First-principles data

We ran PET-OMat-S (machine-learned potential) on rutile-type ZrO2 (P4_2/mnm, tetragonal) and found that its bulk modulus is 195 GPa. In experiments on ZrO2 (phase not stated), the bulk modulus is 212 GPa.
When YLuTa2O8 (P2, monoclinic) is calculated with PBEsol, the bulk modulus is 153 GPa.